DFT results

SiH3SiH2–ScSi(010) adsorption system (scandium/silicon surface termination, Miller indices in the c < a < b setting)
functional: r2SCAN+rVV10//rev-vdW-DF2
remark: the same calculation in rev-vdW-DF2 missed its lab check
formation energy w.r.t. SiH4(g) + H2(g): -1.73 eV

amorphous indium gallium zinc oxide with an atomic ratio of In:Ga:Zn = 4:1:1, Zn atom (neighbours O at 1.98, 1.99 and 2.01 Å; H at 1.61 Å; nearest metal In at 2.77 Å; 1.61 Å from the defect) at interstitial H (charge -1; as H on metal; nearest metals Zn at 1.6 Å, In at 1.8 Å, In at 3.0 Å, Ga at 3.2 Å and In at 3.2 Å)
functional: r²SCAN
remark: not checked against measurements; a learned potential made the glass; usually not the lowest form at this charge; without the cell's charged background, about 0.2 eV higher per unit of positive charge; with the core hole its sign may differ
initial-state Zn 1s core-level binding energy shift relative to the Zn average in the defect-free film: 0.23 eV
initial-state Zn 1s core-level binding energy shift relative to the same atom in the defect-free structure: -0.29 eV

the reaction Al(N(CH3)2)3* + ScCl3* → Al(N(CH3)2)3Cl* + ScCl2* on Al/Sc-terminated Al3Sc(111)
functional: rev-vdW-DF2
remark: this method missed its lab check
barrier height from the separately adsorbed reactants: 1.25 eV

amorphous WO3 surface bearing 4.1 OH groups per square nanometer, a model of the native oxide on W metal, bis(acetylacetonato)dioxomolybdenum adsorbed, simulation cell cross-section 1.46 nm²
functional: r2SCAN+rVV10
remark: not checked against measurements; one patch of a glass that a learned potential made
molecular adsorption energy (negative if bound): -1.51 eV

stack of h-BN on monolayer MoS2, interface (2)
functional: HISS
remark: the same calculation in HSE06 missed its lab check
valence band offset (VBM of monolayer MoS2 less that of h-BN): 0.66 eV
conduction band offset (CBM of h-BN less that of monolayer MoS2): 3.44 eV

the Cu adatom on Al/Cu-terminated D513 Cu2Al3(10-10), ideal cut, lowest-energy termination
functional: r²SCAN
remark: not checked against measurements; its lowest form is Cu on Al's site plus Al adatom; a lower form of the defect may exist; this ideal face wouldn't be stable in equilibrium
effective formation energy for the stoichiometric composition of the bulk at 300 °C, relative to that bulk: 0.40 eV

single Ag atom on free-standing monolayer 1H-MoS2 with a V_MoS3 vacancy complex (one Mo and three neighbouring S, cut from the upper face), adsorbed from below
functional: r2SCAN+rVV10
remark: this method missed its lab check
z coordinate relative to the sheet's mid-plane: -2.08 Å

pristine TiN(100), bis(ethylcyclopentadienyl)ruthenium adsorbed on a full inhibitor layer of hexafluoroacetylacetone (enol) (bound by Hhfac → C5HO2F6* + ½ H2; 2.8 per nm²), simulation cell cross-section 1.78 nm²
functional: rev-vdW-DF2//r2SCAN+rVV10
remark: not checked against measurements; its electronic state is in doubt
molecular adsorption energy (negative if bound): -0.51 eV

cobalt disilicide in No. 225, vacancy-mediated Cu diffusion, substituting for Co, as a complex with a vacant Co site
functional: r²SCAN
Q_Bader(Cu), lowest-energy state: -0.86 e
magnetic moment of the copper atom in the minimum-energy configuration: 0.0 Bohr magnetons
defect relaxation volume in the ground state: -0.7 Å3
shortest Cu-Si distance in the lowest-energy state: 2.36 Å

entrance-channel complex of the gas-phase HfI4 + c-(NHSiH2NHSiH2) → Hf(NHSiH2NHSiH2I)I3 reaction, singlet; second reactant: a molecular model of a silazane ring of two Si; surface modeled: silicon nitride
functional: ωB97X-D3(BJ)
Hf–I distance (bond broken in the reaction): 2.70 Å
Hf-I Mayer bond order (bond broken by the reaction): 1.09
Si–N distance (bond broken in the reaction): 1.80 Å
Si-N Mayer bond order (bond broken by the reaction): 0.86
separation of the hafnium and nitrogen atoms between which the reaction forms a bond: 2.31 Å
Mayer bond index of the Hf-N bond that the reaction creates: 0.44

hexafluoroacetylacetone (enol) adsorbed on bare RuO2(110), coverage 0.85 per nm², reacted: split into C5HO2F6 (on Ru) and H (on O), 1 O-H bond opened
functional: vdW-DF2
remark: the same calculation in r2SCAN+rVV10 missed its lab check; other products may be lower
ΔE_ads, reactive, from the gas phase (exothermic < 0): -2.41 eV

otherwise clean Ge0.875Sn0.125(001)-2×1, strained to the lattice of Ge (−1.9%), reaction H* + H* → H2(g) (recombinative desorption) at neighbouring atoms of two dimers in one row (Ge-H and Ge-H), 2.56 nm² cell
functional: r2SCAN+rVV10
remark: not checked against measurements; a state with two lone dangling bonds may have a lower, spin-polarized form; one random arrangement of the alloy
reaction energy ΔEr to the isolated products: 1.08 eV
ΔE_rxn (adsorbed products, before desorption): 1.01 eV
product desorption energy: 0.07 eV

amorphous indium gallium zinc oxide with an atomic ratio of In:Ga:Zn = 5:1:6, O atom (bonded to 3 In; to 4 In without the defect; 2.79 Å from the defect) at interstitial H (charge +1; as a hydroxyl; nearest metals Zn at 2.6 Å, In at 2.7 Å, In at 2.7 Å, In at 2.9 Å and Zn at 2.9 Å)
functional: HSE06 on r2SCAN geometries
remark: such values missed their lab check; a learned potential made the glass
¹⁷O C_Q: 5.04 MHz

alpha-cristobalite SiO2 (101) surface carrying 4.9 × 10¹⁴ single silanols/cm², band of the bend of OH bonded to Hf and Si (mixed with the Si-O stretch of OH bonded to Si; motion of the slab's own bonds; one mode per cell) at the reacting site after the step O-H* + Hf(OMe)4 → O-Hf(OMe)3* + MeOH, supercell cross-section 1.6 nm²
functional: rev-vdW-DF2
remark: such values missed their lab check in r2SCAN+rVV10; the product may have lower forms
harmonic frequency: 941 cm-1

monoclinic HfO2 in P21/c, Zr on Hf's site next to interstitial N, charge +2, C1 symmetry
functional: HSE06 at r2SCAN's lattice
mean separation of the defect's nitrogen atom from 2 neighbouring oxygen atoms: 1.349 Å

adlayer of tmm on Al-terminated RuAl(100), 1.07 nm² cell, tmm: trimethylenemethane
functional: optB88-vdW//rev-vdW-DF2
remark: not checked against measurements; a forced packing, past saturation
mean reaction energy per adsorbate for forming the adlayer from CH4(g) and H2(g), at 4.7 nm⁻²: 3.66 eV
mean reaction energy per adsorbate for forming the adlayer from CH4(g) and H2(g), at 5.6 nm⁻²: 4.36 eV

pair of neutral K and Ca atoms in vacuum, lowest potential curve found, separated-atom asymptote set to zero
functional: scalar-relativistic PBE0
remark: not checked against measurements
interaction energy at a separation of 0.2 Å: 7439.4 eV
interaction energy at a separation of 0.25 Å: 4800.0 eV
interaction energy at a separation of 0.3 Å: 3189.4 eV
interaction energy at a separation of 0.35 Å: 2187.3 eV
interaction energy at a separation of 0.4 Å: 1558.9 eV
interaction energy at a separation of 0.45 Å: 1146.4 eV

S substituting for Si at the (011) twin boundary in MnP-type NiSi, substituting for Si 0.9 Å from the boundary plane, one solute atom per 0.66 nm²
functional: r²SCAN
remark: not checked against measurements
segregation energy from substitutional solution in the NiSi bulk (negative when the solute is bound): -0.11 eV

gas-phase reaction WOCl4 + NH3 → WOCl3(NH2) + HCl
functional: CCSD(T)//PBE0-D3(BJ)
remark: not checked against measurements
reaction enthalpy change, ΔH_rxn (298 K): 16.5 kJ/mol

polar orthorhombic (Pca21) HfO2 with Al on 6.25% of the cation sites and compensating vacancies on 1.56% of the O sites, (111) film at -1% biaxial strain, one quasi-random Hf30Al2O63 cell, uniform polarization reversal through the tetragonal structure
functional: r²SCAN
remark: not checked against measurements; the tetragonal structure is distorted
switching barrier Eb: 41.0 meV per formula unit
ΔE(reversed − initial), same dopant site occupancy: 32.9 meV per formula unit
spontaneous polarization Ps (half the switched charge along c): 42.1 μC cm⁻²

N dopant at the O site of amorphous In-Zn-O with cation ratio In:Zn = 1:1, original O-site coordination: 1 Zn + 3 In at 1.93, 2.11, 2.13 and 2.62 Å, respectively
functional: DD-PBE0
remark: a learned potential made the glass; not checked against measurements, and a related check on crystals missed; a single hole may be bound too weakly; one site in one model
correlation energy U: 0.04 eV

anatase (titanium dioxide), point defect Cu_Ti, charge -1, spin 1, about D2d symmetry, nucleus: O with 2 Ti at 1.90 to 1.91 Å and 1 Cu at 1.99 Å, 1.99 Å from the atom with the most spin, mean of 2 alike
functional: HSE06
¹⁷O A-tensor eigenvalue of smallest magnitude: -10.4 MHz
principal component of A(¹⁷O) with the second-largest magnitude: -11.2 MHz
¹⁷O principal hyperfine coupling constant (largest in magnitude): -55.2 MHz
core-polarisation term of the isotropic ¹⁷O HFCC: 12.3 MHz

reaction Ti(CH3)2Cp2* → Ti(CH3)Cp2* + CH3* on Si-terminated C54-TiSi2(111)
functional: r2SCAN+rVV10//rev-vdW-DF2
remark: the same calculation in rev-vdW-DF2 missed its lab check; the barrier may be too low, as DFT didn't follow the whole path
intrinsic activation energy of the surface step, from the adsorbed reactant: 0.08 eV
ETS relative to the gas-phase reactant: -0.63 eV

the 180° domain wall on (11-20) in wurtzite Al0.500Sc0.500N, the armchair inversion boundary, one random arrangement of 240 sites
functional: r2SCAN+rVV10
a-axis length of the single-domain crystal: 3.389 Å
unit-cell parameter c in the single-domain state: 4.798 Å